- B2NP [Pmn21], (100) surface plane, slab thickness = 4.3 Å: r2SCAN+D3(BJ)-ATM IP 6.1 eV
- BaVAs2O8 [C2/m]: r2SCAN meta-GGA lattice parameter a 8.209 Å, b-axis lattice constant 5.432 Å, c-axis length 7.785 Å, density 4.477 g/cm³, ⟨d_NN⟩ 1.788 Å, β angle of the conventional unit cell 95.08 degrees
- La2AlSi [Amm2], (010) surface, 11.2 Å film: PBEsol+SOC calculated band gap 0.0 eV
- MgZr3Co2 [P4/mmm], (101) surface plane, slab thickness = 11.8 Å: GGA-PBEsol density of electronic states g(E) within roughly 0.2 eV on either side of the Fermi level 1.119 states/eV per atom, spin polarisation near the Fermi level -3.94 %, largest on-site spin moment 0.755 μ_B
- silver aluminate [I-42d], (110) surface plane, slab thickness = 8.7 Å: HSE06 hybrid DFT CBM depth below vacuum 4.2 eV
- sodium tantalate [Cmcm], neutral Ta-on-Na antisite defect (TaNa) (4-fold site), 40 atoms per supercell, pure elements as reference: r2SCAN meta-GGA defect formation energy 4.6 eV
- CsCl-type LuCd, (110) surface plane, slab thickness = 12.8 Å: r2SCAN meta-GGA density of electronic states g(E) within roughly 0.2 eV on either side of the Fermi level 0.754 states/eV per atom
- LaIrSb [P31m], neutral Sb monovacancy (VSb), 27 atoms per supercell, pure elements as reference: HSE06 hybrid DFT (remark: doubtful: it includes the strain energy of another functional's geometry) defect formation energy 1.5 eV
- Co3CuNi [Cm]: HSE06 hybrid DFT (remark: doubtful: the cell isn't fully relaxed) magnetic moment per atom 1.4 μB/atom
- SrCaY4O8 [Amm2]: HSE06 hybrid DFT calculated band gap 4.7 eV
- NbW2S4Te2 [Cm]: HSE06 hybrid DFT calculated band gap 0.0 eV
- Hf5TiC3N3 [P3m1], B-on-C substitution (BC) (site 1 of 3), 1 of 9 replaced: SevenNet-l3i5 (machine-learned potential) substitution energy 1.2 eV
- YMn8Fe4 [I4/mmm], neutral Mn monovacancy (VMn) (10-fold site), 26 atoms per supercell, pure elements as reference: GGA-PBEsol (remark: doubtful: it relaxed to a cell whose proportions differ from the given one's by over 8%) defect formation energy 1.6 eV
- PtGeTe [P213], (001) surface, 9.4 Å film: PET-OMat-S (machine-learned potential) surface energy σ 0.7 J m-2
- YGa6AlN8 [P-42m], neutral Al-on-Ga antisite defect (AlGa) (site 2 of 3), cell size N_atoms = 32: HSE06 hybrid DFT calculated widest DOS gap near the Fermi level E_F 3.122 eV, calculated HOMO-LUMO gap 3.122 eV
- La3CdAlS7 [P63], neutral S vacancy (site 2 of 3), 24-atom cell, from the pure elements: r2SCAN meta-GGA defect formation energy 3.0 eV
- Y5Ir4Pd [P4/mmm]: r2SCAN meta-GGA density of electronic states g(E) within roughly 0.4 eV on either side of the Fermi level 0.454 states/eV per atom
- Ti2Co3Ge [P63/mmc], As-on-Ge substitution (AsGe), 1 of 6 replaced: GGA-PBEsol density of electronic states g(E) within roughly 0.4 eV on either side of the Fermi level 1.138 states/eV per atom
- LaTa2Ir2 [I4/mmm]: GGA-PBEsol density of electronic states g(E) within roughly 0.4 eV on either side of the Fermi level 0.616 states/eV per atom
- PuRh3 [Pm-3m]: GGA-PBEsol density of electronic states g(E) within roughly 0.4 eV on either side of the Fermi level 3.509 states/eV per atom
- monoclinic GaTe [C2/m], sheet, 2 layers: r2SCAN+D3(BJ) CBM depth below vacuum 3.5 eV
- W3CrB4 [Imm2]: SevenNet-0 (machine-learned potential) (remark: without LO-TO splitting) highest optical phonon frequency at Γ 589 cm^-1
- ZrAuZn2 [Fm-3m], (110) surface plane, slab thickness = 4.5 Å: optB88-vdW (remark: doubtful: it includes the strain energy of another functional's geometry) surface energy σ 1.1 J m-2
- hafnium disilicide [C2/c], Pd-on-Si substitution (PdSi) (next to 4 Hf and 4 Si), 1 of 20 replaced: r2SCAN meta-GGA density of electronic states g(E) within roughly 0.4 eV on either side of the Fermi level 0.237 states/eV per atom
- Ta3Ru2Al [P4/mmm]: GGA-PBEsol density of electronic states g(E) within roughly 0.4 eV on either side of the Fermi level 0.735 states/eV per atom
- ZrSn2S5Se [Cm]: HSE06+D3 calculated smallest valence-to-conduction band gap at the same k-point 1.585 eV
- Ti2NbSi6 [C222], (001) surface, 6.6 Å film: BEEF-vdW density of electronic states g(E) within roughly 0.2 eV on either side of the Fermi level 0.995 states/eV per atom
- VCr3Al5 [Imm2]: r2SCAN meta-GGA (remark: doubtful: the cell and its end members may not have kept one structure) formation energy referenced to the I4/mmm phases of V4Al5 and Cr4Al5 -49.20 meV/atom
- Ag4Cu [P4/mmm], (110) surface, 8.1 Å film: HSE06 hybrid DFT E_vac − E_F 4.1 eV
- PdAuCu3 [C2/c]: EAM (force field) G_Hill 28.98 GPa, modulus of elasticity (Hill average) 80.76 GPa, Poisson's ratio (Voigt–Reuss–Hill average) 0.393, longitudinal sound velocity v_l (polycrystalline) 3.693 km s⁻¹, polycrystalline transverse sound velocity 1.548 km s⁻¹, θ_D^el 218.6 K
- Sn6SiO8 [F-43m], Bi-on-Sn substitution (BiSn), 16.7% Bi doping: r2SCAN meta-GGA average nearest-neighbor distance at the 2-coordinate dopant site 2.186 Å, relative variation of the volume per atom -1.967 %
- Zr2NbPd [P4/mmm], (110) surface plane, slab thickness = 4.7 Å: HSE06 hybrid DFT calculated band gap 0.0 eV